With DFT-PBE, we obtain for ordered Ga0.5Al0.5P (R3m, No. 160) (uniaxial strain ε = +1.5% along [1-100]) an avg. transverse strain ε_T of -0.340 %.

With DFT-PBEsol, we obtain for CdAg3 (P63/mmc, No. 194) (uniaxial strain ε = +1.5% along [0001]) an avg. transverse strain ε_T of -0.354 %.

With DFT-PBEsol, we obtain for Ag10YK (P6/mmm, No. 191) (uniaxial strain ε = -0.8% along [1-100]) an avg. transverse strain ε_T of 0.275 %.

Calculations on SrRuO3 (SRO) (I4/mcm, No. 140) (uniaxial strain ε = +3% along [001]) with DFT-PBE yield an avg. transverse strain ε_T of -0.875 %.

Calculations on MgHg2Te3 (I-4m2) (-0.8% uniaxial strain along [110]) with DFT-PBEsol yield an avg. transverse strain ε_T of 0.332 %.

With PBE+D3(BJ), we obtain for WTaSe4 (P-3m1, No. 164) (uniaxial strain ε = +0.8% along [1-100]) an avg. transverse strain ε_T of -0.143 %.

Calculations on InAlN2 (P3m1) (-0.5% uniaxial strain along [0001]) with DFT-PBEsol yield an avg. transverse strain ε_T of 0.132 %.

Calculations on LiGaO2 (lithium gallate) (P4/mmm, No. 123) (uniaxial strain ε = +0.8% along [001]) with DFT (LDA) yield an avg. transverse strain ε_T of -0.183 %.

Calculations on ordered Sn0.25Si0.75 (R3m, No. 160) (uniaxial strain ε = -3% along [0001]) with DFT-PBEsol yield an avg. transverse strain ε_T of 0.642 %.

Calculations on CuPt-type GaAs0.5Sb0.5 (uniaxial strain ε = -1.5% along [0001]) with DFT-PBEsol yield an avg. transverse strain ε_T of 0.320 %.

Calculations on ordered CoGe0.25Si0.75 (R3, No. 146) (uniaxial strain ε = -1% along [1-100]) with DFT-PBE yield an avg. transverse strain ε_T of 0.285 %.

Calculations on Al2GaInP4 (P-42m, No. 111) (uniaxial strain ε = -3.6% along [001]) with DFT-PBE yield an avg. transverse strain ε_T of 1.210 %.

Calculations on Ga4TeSe2S (P3m1) (+0.5% uniaxial strain along [11-20]) with PBE+D3(BJ) yield an avg. transverse strain ε_T of -0.115 %.

Calculations on Al2YLaO6 (R32, No. 155) (uniaxial strain ε = -0.8% along [0001]) with DFT-PBE yield an avg. transverse strain ε_T of 0.138 %.

Calculations on ordered Sc0.75In0.25N (R-3m, No. 166) (uniaxial strain ε = -0.75% along [1-100]) with DFT-PBE yield an avg. transverse strain ε_T of 0.157 %.

Calculations on MgSr2Ge2O7 melilite (uniaxial strain ε = +1% along [001]) with DFT-r2SCAN yield an avg. transverse strain ε_T of -0.249 %.